formula  space group  system  theory  result
In3N8Sc5  Pmmm, no. 47  neutral vacant In site (VIn) (site 3 of 3), cell size N_atoms = 32  DFT-r2SCAN  average outward relaxation of the first-neighbor shell around the defect 0.110 angstrom; largest displacement magnitude among host-lattice atoms 0.137 angstrom
Ca2Ge3MgZn4  P-4m2, no. 115  Ag-for-Mg substitution (AgMg), 1 of 4 replaced  DFT-HSE06  density of states within about 0.4 eV of the Fermi energy 0.176 states/eV per atom